- hydroxylated α-cristobalite SiO2(101) (4.9 single silanols/nm²), reaction O-H* + Ru(EtCp)2 → O-Ru(EtCp)* + EtCpH (Ru(EtCp)2 = bis(ethylcyclopentadienyl)ruthenium) at a full inhibitor layer of (dimethylamino)trimethylsilane (bound by SiMe3(NMe2) + H* → SiC3H9* + C2H7N; 2.5 per nm²), 1.63 nm² cell, gas at 10 Pa: transition-state theory on ωB97M-V//r²SCAN+rVV10 (remark: not checked against measurements; a higher saddle may lie on the way; with estimated vibrations) activation energy of the reaction from the adsorbed state, from the local Arrhenius slope at 250 °C 3.89 eV, common logarithm of the forward reaction rate coefficient (per second, from the adsorbed state) at 250 °C -26.4, common logarithm of the rate coefficient for the reverse process (per second) at 250 °C 5.7, log10 of the reactive uptake coefficient at 250 °C -38.8
- amorphous InGaZnO4 (cooled at 3 K/ps), O atom (bonded to 2 In, 1 Ga and 1 Zn; 3.31 Å from the defect) at interstitial H (charge -1; as H on metal; nearest metals Zn at 1.6 Å, In at 1.8 Å, In at 3.4 Å, In at 3.4 Å and Zn at 3.4 Å): DFT-r2SCAN (remark: such values missed their lab check; a learned potential made the glass; usually not the lowest form at this charge; includes a lasting rearrangement of the glass) ¹⁷O QCC (C_Q) -1.14 MHz, EFG asymmetry parameter η 0.51